nitrogen vacancy in a stack of a-HfO$_2$ between two TiN(001) electrodes, 4.2 Å inside the electrode from interface 1, at a site bonded to 6 Ti, 8.6×10¹³ per cm² | HSE (remark: one site in one model; only its sign was checked against measurements) | ΔSBH for electrons (positive = increase in effective work function): 0.01 eV